| Crystal | Space group | Case | Functional | Remark | E_f [eV] |
|---|---|---|---|---|---|
| LiFePO4 | Cmcm | neutral P-on-Li antisite, 28-atom cell, from the pure elements | GGA-PBEsol | - | 6.56 |
| Cd5Se2Te3 | Imm2 | neutral Te-on-Se antisite, 30-atom cell, from the pure elements | r²SCAN+SOC | doubtful: it includes the strain energy of another functional's geometry | 0.39 |
| GaRhSb | F-43m | neutral Rh_{Sb} defect, vs. pure elements, 24 atoms/cell | OFR2 | doubtful: it includes the strain energy of another functional's geometry | 1.17 |
| Pt2CuGa | I4/mmm | neutral Ga-on-Cu antisite, 32-atom cell, from the pure elements | LDA | doubtful: it includes the strain energy of another functional's geometry | -0.56 |
| Al4ZnAg3Ba2 | P-4m2 | neutral Ba_{i} defect, vs. pure elements, 30 atoms/cell | GGA-PBEsol | - | 2.08 |
| ordered Cd0.8Hg0.2Te | Cm | neutral H_{i} defect, vs. pure elements, 30 atoms/cell | GGA-PBEsol | doubtful | 1.27 |
| ordered Sc0.5Al0.5N | Cm | neutral V_{N} defect (site 1 of 6), vs. pure elements, 36 atoms/cell | r²SCAN | - | 4.51 |
| CuGeAsSe | R3m | neutral Cu_{As} defect, vs. pure elements, 28 atoms/cell | optB86b-vdW | doubtful: it includes the strain energy of another functional's geometry | 0.90 |